DFT results

Calculations on a short-circuited Mo(110)/Hf0.5Zr0.5O2(001)/Mo(110) capacitor with a polar Pca2_1 film (8 cation planes thick, ordered alloy, bcc Mo strained to fit the film, abrupt single-domain model, polarization counted from cubic fluorite, with Mo in place of all the outermost cations and 1 O added for each outermost cation at its top interface, polarized away from the top interface) with RPBE on r2SCAN+rVV10 geometries (remark: the same calculation in HSE06 missed its lab check; sensitive to spin; the film became distorted at an interface) yield an n-type SBH (polarization away from the interface) of 2.44 eV, a Schottky barrier for electrons ΦBn (P toward the contact) of 1.25 eV, a p-type SBH (polarization away from the interface) of 1.73 eV and a depth of the valence-band maximum below the electrode Fermi level (P toward the interface) of 2.92 eV.